Within DFT-r2SCAN, diamond (Fd-3m structure) in which thallium substitutes for 1.56% of the carbon atoms (2.8×10²¹ impurities per cubic centimeter) (regularly spaced neutral dopants, constrained to the pristine r2SCAN cell, no SO coupling) (remark: not checked against measurements; the valence band edge is ill-defined) is found to have a calculated mean energy of the second-lowest minority-spin impurity band in the gap (above the valence band edge) of 1.24 eV, a calculated bottom of the second-lowest minority-spin impurity band in the gap (above the valence band edge) of 1.09 eV, a calculated top of the second-lowest minority-spin impurity band in the gap (above the valence band edge) of 1.53 eV, a filling of the second-lowest minority-spin impurity band in the gap of 52 %, a share on Tl of the second-lowest minority-spin impurity band in the gap of 26 % and a share on Tl's neighbors of the second-lowest minority-spin impurity band in the gap of 36 %.

The etch step (*O)3SiCl + HCl(g) + H2O(g) → (*O)2SiCl2 + *OH + H2O(g) (HCl breaking the Si-O back bond, with H2O as the proton's relay) on α-cristobalite SiO₂(101) slab terminated with Cl at an areal density of 4.9 nm⁻² (lateral cell size: 1.63 nm²) was studied in HSE06-D3(BJ)//r²SCAN+rVV10 with a ωB97M-V cluster correction (remark: r2SCAN+rVV10 missed its lab check on barriers; a better way to the gas may need less), where its overall barrier (largest rise from any state to a later one, desorption included) equals 1.89 eV.

Within DD-PBE0 on HSE06 geometries, strontium substituting for aluminum (SrAl) in wurtzite aluminum nitride (space group P6₃mc) (charge +2, spin 3/2, about Cs symmetry, nucleus: N with 4 Al at 1.85 to 1.91 Å, 2.78 Å from the atom with the most spin, mean of 2 alike) (remark: the ground state is unsure) is found to have an isotropic ¹⁴N hyperfine coupling a of 1.35 MHz, an axial ¹⁴N hyperfine coupling b (A∥ = a + 2b) of 1.13 MHz and a net spin on the atom (in its Voronoi cell) of 0.059 electrons.

Within PBE0-D3(BJ)/SMD//B3LYP-D4, the aqueous cleavage of the Si-Si bond of Si(OH)3-Si(SiH3)(GeH3)2 (a cluster model of SiGe) by water (3 further explicit waters, in pure water, associative path) (remark: this method missed its lab check; the change with temperature is unreliable) is found to have a log10 of the Eyring rate per bond in s⁻¹ (80 °C, in pure water) of 0.0 and a log10 of the Eyring rate per bond in s⁻¹ (160 °C, in pure water) of 0.6.